First-principles data

formula  symmetry  system  theory  remark  computed electronic band gap [eV]
Mg₂ZnAl  P1, #1  -  r2SCAN-L  -  0.00
ZrSnPtSe₃Te₃  Cm, #8  -  r2SCAN+rVV10  -  0.00
C₂H₂Cl₄  P2₁/c, #14  at 1.5 GPa  MN12-SX  -  6.62
Ge2Te5  C2/m  -  B3LYP  -  1.10
CCl₂F₃I  Cmce, #64  +2.4% uniaxial strain along [001], other dimensions held  HSE06+D3(BJ)  -  3.30
In₂B₄PSb₅  P3m1, #156  -1.5% biaxial strain in the (0001) plane  HSE06  -  0.00
Cd3Be5S4Se4  P3m1  at 16 GPa  HSE06  -  1.27
Cs₂LaYO₄  P2/m, #10  -  PBEsol  -  2.19
ordered Mg₀.₂₅Cd₀.₇₅Se₀.₂₅Te₀.₇₅  R3m, #160  -  HSE06  -  1.70
NbAlMo₆  P4/mmm, #123  +4.5% biaxial strain in the (001) plane, other dimensions held  SCAN  -  0.00
ordered Cd₀.₄Hg₀.₂Mg₀.₄S₀.₈Se₀.₂  C2, #5  C2 order with 50% unlike pairs  HSE06  -  0.71
Y₂CrRu₂  Immm, #71  -  HSE12  doubtful: it relaxed to a cell whose proportions differ from the given one's by over 8%  0.00